Simulation summary

Compound  Theory  Closest Al(ads)–Ti(surf) contact [angstrom]  Nearest-neighbor distance from adsorbate Al to surface Al [angstrom]  Al–Cl bond length in the adsorbate [angstrom]
AlCl* on Al-terminated Al3Ti(110)  rev-vdW-DF2  2.53  2.91  2.12